According to PBE0-D3(BJ)//ωB97X-D3(BJ), the reaction SnBr2I(g) + e⁻ → SnBr2⁺(g) + I⁻(g) + e⁻ (remark: not checked against measurements) has a thermochemical onset at 0 K of 7.41 eV.

At the r2SCAN-D4//ωB97X-D3(BJ) level, dissociative ionization of gaseous IrI4 into IrI3 + I⁺ + 2 e⁻ by electron impact (remark: not checked against measurements; includes a large, rough spin-orbit shift; a ground state's spin is unsure) shows a thermochemical onset at 0 K of 12.59 eV.